First-principles data

HSE06+D3(BJ) predicts that VS2H in R3m has a C13 of 15.83 GPa, a C33 of 70.33 GPa, a C44 of 25.27 GPa and a Poisson's ratio (Voigt–Reuss–Hill average) of 0.222.

r²SCAN gives YPdP in P-6m2 a C13 of 70.54 GPa, a C33 of 157.4 GPa, a C44 of 49.32 GPa, a Poisson's ratio (Voigt–Reuss–Hill average) of 0.325, a longitudinal sound velocity vl (polycrystalline) of 5.340 km s⁻¹ and a transverse acoustic velocity vT in polycrystalline form of 2.717 km s⁻¹.

GGA-PBEsol gives the Ru-Cu-Ag compound RuCu₄Ag₄ in I4/mmm, #139 a C13 of 129.0 GPa, a C33 of 182.7 GPa, a C44 of 68.36 GPa, a largest local spin magnetic moment μ_spin of 0.631 μ_B, a Poisson's ratio (Voigt–Reuss–Hill average) of 0.368 and a longitudinal sound velocity vl (polycrystalline) of 4.498 km s⁻¹.

WC predicts that ordered Li₃As₀.₅Sb₀.₅ in P6̄m2, #187 has a C13 of 2.26 GPa, a C33 of 83.58 GPa, a C44 of 19.17 GPa, a Poisson's ratio (Voigt–Reuss–Hill average) of 0.165, a longitudinal sound velocity vl (polycrystalline) of 5.003 km s⁻¹ and a transverse acoustic velocity vT in polycrystalline form of 3.169 km s⁻¹.

r2SCAN+D3(BJ) gives CdS in R-3m a C13 of 10.78 GPa, a C33 of 30.39 GPa, a C44 of 5.28 GPa and a Poisson's ratio (Voigt–Reuss–Hill average) of 0.369. Measurements on CdS (hexagonal, P63mc) find a Poisson's ratio of 0.38 (293 K, polycrystal average from single-crystal data).

r²SCAN gives the Ti-Fe-Ni compound Ti₂FeNi₉ in P4/mmm, #123 a C13 of 162.9 GPa, a C33 of 312.9 GPa, a C44 of 142.4 GPa, a largest local spin magnetic moment μ_spin of 3.336 μ_B, a Poisson's ratio (Voigt–Reuss–Hill average) of 0.281 and a longitudinal sound velocity vl (polycrystalline) of 6.533 km s⁻¹.

r2SCAN+D3(BJ) predicts that Ca2Al2Se5 in P-3m1 has a C13 of 16.65 GPa, a C33 of 50.43 GPa, a C44 of 14.96 GPa and a Poisson's ratio (Voigt–Reuss–Hill average) of 0.266.

GFN1-xTB (tight binding) predicts that ScB₆As₇ in R3, #146 has a C13 of 111.4 GPa, a C33 of 288.7 GPa, a C44 of 55.14 GPa, a Poisson's ratio (Voigt–Reuss–Hill average) of 0.314, a longitudinal sound velocity vl (polycrystalline) of 6.418 km s⁻¹ and a transverse acoustic velocity vT in polycrystalline form of 3.343 km s⁻¹.

GGA-PBEsol predicts that Pt4Fe4Ga in I4/mmm has a C13 of 181.8 GPa, a C33 of 276.6 GPa, a C44 of 106.1 GPa, a largest local spin magnetic moment μ_spin of 2.736 μ_B, a Poisson's ratio (Voigt–Reuss–Hill average) of 0.349 and a longitudinal sound velocity vl (polycrystalline) of 4.607 km s⁻¹.

rVV10 predicts that LaBr3 in R-3 has a C13 of 4.84 GPa, a C33 of 16.17 GPa, a C44 of 4.15 GPa and a Poisson's ratio (Voigt–Reuss–Hill average) of 0.367.

GGA-PBEsol predicts that Na₂Nb₂Se₃S in P3m1, #156 has a C13 of 36.39 GPa, a C33 of 121.0 GPa, a C44 of 37.91 GPa, a Poisson's ratio (Voigt–Reuss–Hill average) of 0.239, a longitudinal sound velocity vl (polycrystalline) of 4.939 km s⁻¹ and a transverse acoustic velocity vT in polycrystalline form of 2.892 km s⁻¹.

r²SCAN gives RaMgPH in P3m1, #156 a C13 of 23.13 GPa, a C33 of 51.43 GPa, a C44 of 33.43 GPa, a Poisson's ratio (Voigt–Reuss–Hill average) of 0.233, a longitudinal sound velocity vl (polycrystalline) of 3.960 km s⁻¹ and a transverse acoustic velocity vT in polycrystalline form of 2.335 km s⁻¹.

r²SCAN gives the Cr-Rh-Au compound CrRh₆Au in P4/mmm, #123 a C13 of 171.5 GPa, a C33 of 355.5 GPa, a C44 of 142.1 GPa, a largest local spin magnetic moment μ_spin of 2.536 μ_B, a Poisson's ratio (Voigt–Reuss–Hill average) of 0.278 and a longitudinal sound velocity vl (polycrystalline) of 5.580 km s⁻¹.

GGA-PBEsol predicts that Ba2SrS3 in P-3m1 has a C13 of 35.12 GPa, a C33 of 76.83 GPa, a C44 of 37.44 GPa, a Poisson's ratio (Voigt–Reuss–Hill average) of 0.257, a longitudinal sound velocity vl (polycrystalline) of 4.508 km s⁻¹ and a transverse acoustic velocity vT in polycrystalline form of 2.579 km s⁻¹.

vdW-DF-cx predicts that the Pt-Zn compound PtZn₃ in I4/mmm, #139 has a C13 of 115.0 GPa, a C33 of 226.7 GPa, a C44 of 85.47 GPa and a Poisson's ratio (Voigt–Reuss–Hill average) of 0.340.

GGA-PBEsol gives the La-Pt compound LaPt in P6₃/mmc, #194 a C13 of 67.87 GPa, a C33 of 136.0 GPa, a C44 of 27.62 GPa, a Poisson's ratio (Voigt–Reuss–Hill average) of 0.378, a longitudinal sound velocity vl (polycrystalline) of 3.409 km s⁻¹ and a transverse acoustic velocity vT in polycrystalline form of 1.512 km s⁻¹.

r²SCAN gives EuCu in P63/mmc a C13 of 12.40 GPa, a C33 of 34.95 GPa, a C44 of 11.11 GPa, a largest local spin magnetic moment μ_spin of 6.996 μ_B, a Poisson's ratio (Voigt–Reuss–Hill average) of 0.281 and a longitudinal sound velocity vl (polycrystalline) of 2.665 km s⁻¹.

r²SCAN gives dreyerite (BiVO₄) a C13 of 90.59 GPa, a C33 of 286.1 GPa, a C44 of 37.01 GPa, a Poisson's ratio (Voigt–Reuss–Hill average) of 0.363, a longitudinal sound velocity vl (polycrystalline) of 5.306 km s⁻¹ and a transverse acoustic velocity vT in polycrystalline form of 2.458 km s⁻¹.

r²SCAN gives rubidium silver arsenide (Rb₅AgAs₂) in R3̄m, #166 a C13 of 5.51 GPa, a C33 of 42.35 GPa, a C44 of 3.18 GPa, a Poisson's ratio (Voigt–Reuss–Hill average) of 0.331, a longitudinal sound velocity vl (polycrystalline) of 2.598 km s⁻¹ and a transverse acoustic velocity vT in polycrystalline form of 1.307 km s⁻¹.

GGA-PBEsol predicts that the Rh-Co compound RhCo₅ in P6̄2m, #189 has a C13 of 136.9 GPa, a C33 of 445.3 GPa, a C44 of 106.3 GPa, a largest local spin magnetic moment μ_spin of 1.748 μ_B, a Poisson's ratio (Voigt–Reuss–Hill average) of 0.296 and a longitudinal sound velocity vl (polycrystalline) of 6.273 km s⁻¹.

GGA-PBEsol gives KScBi2O6 in R3 a C13 of 70.78 GPa, a C33 of 128.3 GPa, a C44 of 46.31 GPa, a Poisson's ratio (Voigt–Reuss–Hill average) of 0.319, a longitudinal sound velocity vl (polycrystalline) of 4.995 km s⁻¹ and a transverse acoustic velocity vT in polycrystalline form of 2.573 km s⁻¹.

LDA predicts that Mn4Co3Pt in P4/mmm has a C13 of 213.6 GPa, a C33 of 310.9 GPa, a C44 of 136.0 GPa, a largest local spin magnetic moment μ_spin of 3.100 μ_B, a magneto-crystalline anisotropy energy per atom (positive values indicate an easy axis) of 0.456 meV atom⁻¹ and an E_MCA/V (easy axis positive) of 6.341 MJ/m³.

vdW-DF-cx gives tin sulfide (SnS) in P6̄m2, #187 a C13 of 44.16 GPa, a C33 of 152.2 GPa, a C44 of 23.09 GPa, a Poisson's ratio (Voigt–Reuss–Hill average) of 0.355, a longitudinal sound velocity vl (polycrystalline) of 3.788 km s⁻¹ and a transverse acoustic velocity vT in polycrystalline form of 1.798 km s⁻¹. When SnS (Pnma) is measured, the Poisson's ratio is 0.37 (ultrasonic pulse echo), the longitudinal speed of sound is 3715 m/s, or 3.715 km/s (ultrasonic pulse echo) and the transverse speed of sound is 1701 m/s (ultrasonic pulse echo).

r2SCAN+D3(BJ) gives ZrTeFI in R3m, #160 a C13 of 9.74 GPa, a C33 of 33.91 GPa, a C44 of 8.41 GPa and a Poisson's ratio (Voigt–Reuss–Hill average) of 0.289.

HSE06 predicts that vanadium arsenide (VAs₂) in I4/mmm, #139 has a C13 of 100.5 GPa, a C33 of 206.4 GPa, a C44 of 65.53 GPa, a Poisson's ratio (Voigt–Reuss–Hill average) of 0.269, a longitudinal sound velocity vl (polycrystalline) of 5.725 km s⁻¹ and a transverse acoustic velocity vT in polycrystalline form of 3.218 km s⁻¹.

r2SCAN+rVV10 predicts that 1T-TaSe2 in P-3m1 has a C13 of 12.69 GPa, a C33 of 44.97 GPa, a C44 of 14.08 GPa and a Poisson's ratio (Voigt–Reuss–Hill average) of 0.218.

vdW-DF-C09 predicts that the Ba-Ag-Ga compound BaAg₂Ga in R3̄m, #166 has a C13 of 28.76 GPa, a C33 of 72.42 GPa, a C44 of 14.80 GPa, a Poisson's ratio (Voigt–Reuss–Hill average) of 0.316, a longitudinal sound velocity vl (polycrystalline) of 3.375 km s⁻¹ and a transverse acoustic velocity vT in polycrystalline form of 1.750 km s⁻¹.

GAM predicts that Be₂Zn₂STe₃ in R3m, #160 has a C13 of 21.56 GPa, a C33 of 104.2 GPa, a C44 of 27.10 GPa, a Poisson's ratio (Voigt–Reuss–Hill average) of 0.232, a longitudinal sound velocity vl (polycrystalline) of 4.288 km s⁻¹ and a transverse acoustic velocity vT in polycrystalline form of 2.532 km s⁻¹.

r²SCAN gives the Co-Pt-Ni compound CoPtNi₆ in P6̄m2, #187 a C13 of 145.9 GPa, a C33 of 365.9 GPa, a C44 of 57.85 GPa, a largest local spin magnetic moment μ_spin of 2.103 μ_B, a Poisson's ratio (Voigt–Reuss–Hill average) of 0.381 and a longitudinal sound velocity vl (polycrystalline) of 5.146 km s⁻¹.

r²SCAN predicts that the Ta-Co-Ni compound Ta₂Co₉Ni in P4/mmm, #123 has a C13 of 176.9 GPa, a C33 of 291.2 GPa, a C44 of 153.1 GPa, a largest local spin magnetic moment μ_spin of 1.817 μ_B, a Poisson's ratio (Voigt–Reuss–Hill average) of 0.298 and a longitudinal sound velocity vl (polycrystalline) of 5.659 km s⁻¹.

r²SCAN gives the Pt-Pd-Al compound PtPd₂Al in P4/mmm, #123 (on the lattice of PtPd2In) a C13 of 102.2 GPa, a C33 of 161.5 GPa, a C44 of 65.93 GPa, a Poisson's ratio (Voigt–Reuss–Hill average) of 0.331, a longitudinal sound velocity vl (polycrystalline) of 3.978 km s⁻¹ and a transverse acoustic velocity vT in polycrystalline form of 2.000 km s⁻¹.

r²SCAN predicts that ordered AlAs₀.₂₅Sb₀.₇₅ in I4̄2m, #121 has a C13 of 43.98 GPa, a C33 of 92.49 GPa, a C44 of 44.68 GPa, a Poisson's ratio (Voigt–Reuss–Hill average) of 0.256, an empirical Vickers hardness estimate of 5.293 GPa and a longitudinal sound velocity vl (polycrystalline) of 5.106 km s⁻¹.